First-principles data

crystal & case & theory & result \\
\hline
[Ga(C2H3N3)2(H2O)4]3+ in water & octahedral, singlet, ligand bound by 2 ring N, protonated at ring N ×2; ligand, in any protonation state: 1,2,4-triazole & ωB97M-V/SMD//B3LYP-D4 with no outer waters & HOMO energy -11.020 eV; LUMO eigenvalue (state may have diffuse character) 0.304 eV; ΔG_solv (implicit solvent) -1631.5 kJ mol⁻¹; molecular dipole moment referenced to the center of mass 5.00 D \\
aqueous [Ru(C6H15NO3)(H2O)3]³⁺ & octahedral, doublet, ligand bound by 2 alcohol OH and 1 amine N, protonated at alcohol O and coordinated alcohol O ×2; ligand, in any protonation state: triethanolamine & ωB97M-V/SMD//B3LYP-D4 with no outer waters & HOMO energy -10.558 eV; LUMO eigenvalue (state may have diffuse character) -1.641 eV; ΔG_solv (implicit solvent) -1698.9 kJ mol⁻¹; molecular dipole moment referenced to the center of mass 5.94 D \\
[Hg(OH)3]⁻ dissolved in water & T-shaped, singlet & ωB97M-V/SMD//B3LYP-D4 with no outer waters & HOMO energy -9.075 eV; LUMO eigenvalue (state may have diffuse character) 0.572 eV; ΔG_solv (implicit solvent) -334.2 kJ mol⁻¹; molecular dipole moment referenced to the center of mass 11.16 D \\
[Ta(C4H4O5)(OH)3(H2O)] in water & distorted octahedral, singlet, ligand bound by 1 alcohol O and 1 carboxyl O, protonated at carboxyl O; ligand, in any protonation state: L-malate & ωB97M-V/SMD//B3LYP-D4 with no outer waters & HOMO energy -10.113 eV; LUMO eigenvalue (state may have diffuse character) 0.661 eV; ΔG_solv (implicit solvent) -171.3 kJ mol⁻¹; dipole moment 10.92 D \\
aqueous [MnF4]²⁻ & tetrahedral, sextet & ωB97M-V/SMD//B3LYP-D4 with no outer waters & HOMO energy -8.671 eV; LUMO eigenvalue (state may have diffuse character) 0.941 eV; ΔG_solv (implicit solvent) -866.1 kJ mol⁻¹; molecular dipole moment referenced to the center of mass 0.03 D \\
Co(C2H2N3)(H2O)5⁺ (aq) & octahedral, quartet, ligand bound by 1 ring N; ligand, in any protonation state: 1,2,4-triazole & ωB97M-V/SMD//B3LYP-D4 with no outer waters & HOMO energy -9.431 eV; LUMO eigenvalue (state may have diffuse character) 0.488 eV; ΔG_solv (implicit solvent) -368.5 kJ mol⁻¹; molecular dipole moment referenced to the center of mass 15.53 D \\
GaCl(OH)(H2O)4⁺ (aq) & six-coordinate octahedral, total spin 0 & ωB97M-V/SMD//B3LYP-D4 with no outer waters & HOMO energy -10.873 eV; LUMO eigenvalue (state may have diffuse character) 0.270 eV; ΔG_solv (implicit solvent) -356.4 kJ mol⁻¹; molecular dipole moment referenced to the center of mass 7.86 D \\
Fe(H3SiO4)(OH)(H2O)4⁺ (aq) & octahedral, sextet, ligand bound by 1 O, protonated at O ×3; ligand, in any protonation state: silicate & ωB97M-V/SMD//B3LYP-D4 with no outer waters & HOMO energy -10.665 eV; LUMO eigenvalue (state may have diffuse character) -0.895 eV; ΔG_solv (implicit solvent) -358.9 kJ mol⁻¹; molecular dipole moment referenced to the center of mass 12.67 D \\
Ru(C2H2N3)(H2O)5⁺ (aq) & octahedral, singlet, ligand bound by 1 ring N; ligand, in any protonation state: 1,2,4-triazole & ωB97M-V/SMD//B3LYP-D4 with no outer waters & HOMO energy -7.845 eV; LUMO eigenvalue (state may have diffuse character) 0.486 eV; ΔG_solv (implicit solvent) -362.2 kJ mol⁻¹; molecular dipole moment referenced to the center of mass 13.73 D \\
aqueous C6H22N4⁴⁺ & singlet, protonated at amine N ×4; ligand, in any protonation state: triethylenetetramine & ωB97M-V/SMD//B3LYP-D4 with no outer waters & HOMO energy -13.435 eV; LUMO eigenvalue (state may have diffuse character) 0.749 eV; ΔG_solv (implicit solvent) -2866.4 kJ mol⁻¹; molecular dipole moment referenced to the center of mass 8.47 D \\
aqueous [VOCl2(OH)(H2O)]⁻ & distorted trigonal bipyramidal, doublet & ωB97M-V/SMD//B3LYP-D4 with no outer waters & HOMO energy -9.272 eV; LUMO eigenvalue (state may have diffuse character) 0.670 eV; ΔG_solv (implicit solvent) -263.7 kJ mol⁻¹; molecular dipole moment referenced to the center of mass 7.72 D \\
[Ni(HO2)(OH)(H2O)4] in water & octahedral, triplet, ligand bound by 1 O, protonated at O; ligand, in any protonation state: peroxide & ωB97M-V/SMD//B3LYP-D4 with no outer waters & HOMO energy -8.545 eV; LUMO eigenvalue (state may have diffuse character) 0.622 eV; ΔG_solv (implicit solvent) -203.0 kJ mol⁻¹; dipole moment 11.97 D \\
H2PO2⁻ dissolved in water & singlet; ligand, in any protonation state: hypophosphite & ωB97M-V/SMD//B3LYP-D4 with no outer waters & HOMO energy -9.719 eV; LUMO eigenvalue (state may have diffuse character) 1.410 eV; ΔG_solv (implicit solvent) -283.7 kJ mol⁻¹; molecular dipole moment referenced to the center of mass 4.06 D \\
aqueous [Cu(CH4N2O)(H2O)5]²⁺ & octahedral, doublet, ligand bound by 1 carbonyl O; ligand, in any protonation state: urea & ωB97M-V/SMD//B3LYP-D4 with no outer waters & HOMO energy -10.456 eV; LUMO eigenvalue (state may have diffuse character) -0.981 eV; ΔG_solv (implicit solvent) -841.8 kJ mol⁻¹; molecular dipole moment referenced to the center of mass 4.24 D \\
IrCl(OH)(H2O)4⁺ (aq) & six-coordinate octahedral, total spin 0 & ωB97M-V/SMD//B3LYP-D4 with no outer waters & HOMO energy -9.116 eV; LUMO eigenvalue (state may have diffuse character) 0.477 eV; ΔG_solv (implicit solvent) -371.5 kJ mol⁻¹; molecular dipole moment referenced to the center of mass 10.36 D \\
NH2O⁻ dissolved in water & singlet; ligand, in any protonation state: hydroxylamine & ωB97M-V/SMD//B3LYP-D4 with no outer waters & HOMO energy -7.230 eV; LUMO eigenvalue (state may have diffuse character) 1.944 eV; ΔG_solv (implicit solvent) -354.1 kJ mol⁻¹; molecular dipole moment referenced to the center of mass 4.54 D \\